Crystal & Symmetry & Functional & Result \\
\hline
Ga$_{3}$Al$_{2}$P$_{3}$S$_{3}$ & No. 25 & r2SCAN + spin-orbit coupling & spin splitting ΔE$_{VB}$ 0.00 meV; conduction-electron spin splitting 0.00 meV \\
ZrMn$_{4}$Si$_{2}$ & No. 136 & r2SCAN & mean Bader charge on zirconium atoms 1.60 e; mean Bader charge on manganese atoms 0.14 e; mean Bader charge on silicon atoms -1.08 e \\